First-principles data

Within MACE-MPA-0 (machine-learned potential), YSc<sub>2</sub>GaN<sub>4</sub> (space group P1, triclinic) (P1 order with 50% unlike pairs) is found to have a total energy minus that of the Cm configuration in which 54% of pairs are unlike of 11.47 meV/atom. Zn<sub>2</sub>CdHg<sub>2</sub>Se<sub>2</sub>Te<sub>3</sub> (space group P1, triclinic) (Cm order with 46% unlike pairs) was studied in Stillinger-Weber (force field), where its total energy minus that of the Cm configuration in which 54% of pairs are unlike equals -4.328 meV/atom. CaCu2SiSe3Te (space group Ama2) was studied in rMS-RPBEl (remark: doubtful: it includes the strain energy of another functional's geometry), where its total energy minus that of the Cm configuration in which 54% of pairs are unlike equals 6.146 meV/atom.